First-principles data

compound	symmetry	case	method	remark	result
electron-induced dipolar dissociation of gaseous AsOBr into O⁻ and AsBr⁺	-	-	PBE0-D3(BJ)//ωB97X-D3(BJ)	not checked against measurements	thermochemical threshold energy at 0 K 12.34 eV
gas-phase dissociation BMeBr2 → BMeBr + Br	-	-	PBE0-D3(BJ)//ωB97X-D3(BJ)	not checked against measurements	bond dissociation energy at 0 K 4.35 eV
amorphous Al2O3 with 7.2 OH per nm²	-	reaction O-H* + EtI → O-C2H5* + HI (EtI = iodoethane), 1.11 nm² cell	r2SCAN+rVV10	this method missed its lab check on barriers; one patch of a glass that a learned potential made; other bonds change too; the slab has a lower form	activation barrier (from the adsorbed state) 0.85 eV; transition-state energy (relative to the separated reactants) 0.20 eV; largest barrier from a minimum on the path itself 1.10 eV
tetragonal Pd5GaP	No. 123	r2SCAN structure	r2SCAN + Boltzmann transport with a constant relaxation time	this method missed its lab check on Hall coefficients for a constant mean free path; the lattice has imaginary phonons at 295 K in one or more functionals; the mean Hall coefficient's sign depends on the scattering that is assumed	ordinary weak-field Hall coefficient at 295 K (negative if electron-like) (field along a) 3.67 ×10⁻¹⁰ m³/C; ordinary weak-field Hall coefficient at 295 K (negative if electron-like) (field along c) 0.649 ×10⁻¹⁰ m³/C; ordinary weak-field Hall coefficient at 295 K (negative if electron-like) (averaged over directions) 2.66 ×10⁻¹⁰ m³/C
amorphous indium zinc oxide with an atomic In:Zn ratio of 1:1	-	O atom (bonded to 2 In and 1 Zn; 2.83 Å from the defect) at interstitial H (charge -1; as H on metal; nearest metals In at 2.0 Å, In at 2.0 Å, Zn at 2.8 Å, In at 2.9 Å and In at 3.8 Å)	LAK on r2SCAN geometries	such values missed their lab check; a learned potential made the glass; usually not the lowest form at this charge	quadrupole coupling C_Q of ¹⁷O 4.39 MHz
the reaction Rh(acac)3* → Rh(acac)2* + acac* on Rh(111) precovered with 3.8 NH per nm²	-	1.57 nm² cell, acac: acetylacetonate	rev-vdW-DF2	this method missed its lab check on clean surfaces' barriers; only an estimate, as no saddle converged; the clean surface's value is doubtful	energy of the transition state less that on the clean surface, both relative to the gas 1.44 eV
H2PO4⁻-promoted hydrolytic scission of the Si–N bond of the Si3N4 model cluster Si(OH)3-N(SiH3)2 in water	-	3 further explicit waters, etchant at 1 mol/L, associative path	LC-ωPBE-D3(BJ)/SMD//B3LYP-D4	this method missed its lab check; in ωB97M-V/SMD it lies below a neighboring minimum, so is no barrier from that side	Gibbs energy of the second transition state relative to the separated reactants (Si-N breaks and H transfer, 25 °C) 59.3 kJ/mol
CH3I* on Al/Sc-terminated Al3Sc(111)	-	-	RPBE//rev-vdW-DF2	the same calculation in rev-vdW-DF2 missed its lab check on binding energies	harmonic free energy of adsorption at 10 Pa (200 °C) 0.88 eV; harmonic free energy of adsorption at 10 Pa (300 °C) 1.10 eV; harmonic free energy of adsorption at 10 Pa (400 °C) 1.31 eV
tetragonal P42/nmc Hf0.5Zr0.5O2 with Si substituting 12.5% of the cations	-	stress-free, one quasi-random Hf14Zr14Si4O64 cell	HSE06	not checked against measurements; the tetragonal cell is distorted, and is tetragonal only on average	shortest edge of the pseudocubic cell 5.015 Å; middle edge of the pseudocubic cell 5.045 Å; longest edge of the pseudocubic cell 5.266 Å
interface model 4 of SiO2 on Si(001)	-	Si dangling bond (backed by three Si, a centre of the Pb family) near the interface, 1.3 Å into the Si from interface 1	HSE06	one site in one model; this method failed its lab check	vertical level above valence band of Si (charge 0 to -1) 1.31 eV; relaxation energy after the vertical transition (charge 0 to -1) 0.32 eV; vertical level above valence band of Si (charge -1 to 0) 0.52 eV; relaxation energy after the vertical transition (charge -1 to 0) 0.47 eV; mass-weighted displacement ΔQ between the charge states (0/-1) 3.0 amu^½ Å
free pair of neutral cobalt and niobium atoms	-	lowest electronic state found, classical scattering by the repulsive part of the potential, Nb striking Co at rest, by laboratory energy	scalar-relativistic r2SCAN	not checked against measurements	nuclear stopping cross section (at 258 eV) 436 eV Å²; nuclear stopping cross section (at 773 eV) 855 eV Å²; nuclear stopping cross section (at 2576 eV) 1660 eV Å²; nuclear stopping cross section (at 7729 eV) 2640 eV Å²
organosilicate glass (SiCOH) with 25% of its bridges as Si-CH2-Si (Si32C16O48H32 model)	-	reaction Si-O + H2O → Si-OH + H-O of one molecule with one Si-O bond, at one 1.63 Å bond picked for a low transition state, with the attacked Si bonded to 3 O and 1 C, and the leaving O to 2 Si at an angle of 138° to the bond, in the product	r2SCAN+rVV10	the glass is a bond-switching model	Bader charge of the attacked Si 3.14 e; Bader charge of the leaving O -1.50 e; Bader charge of the molecule's O -1.48 e; Bader charge of the transferred H 0.67 e